We ran HSE on an N dangling bond (backed by two Ga and one Al) with added H near the interface of Si3N4 on the polar faces of Al0.25Ga0.75N (1.1 Å into the Al0.25Ga0.75N from interface 2, the N face, (000-1), of Al0.25Ga0.75N against Si3N4) (remark: one site in one model; a lower structure may be missing; not checked against measurements) and found that its H dissociation energy to an interstitial site 5.8 Å into Al₀.₂₅Ga₀.₇₅N, EF at EV of Al₀.₂₅Ga₀.₇₅N (positive if bound) is 0.85 eV, its dissociation energy to interstitial H 5.8 Å inside the Al₀.₂₅Ga₀.₇₅N, Fermi level at the middle of the Al₀.₂₅Ga₀.₇₅N band gap is 2.37 eV and its binding energy (positive if bound) relative to interstitial H 5.8 Å into the Al₀.₂₅Ga₀.₇₅N, Fermi level at the CBM of Al₀.₂₅Ga₀.₇₅N is 1.44 eV.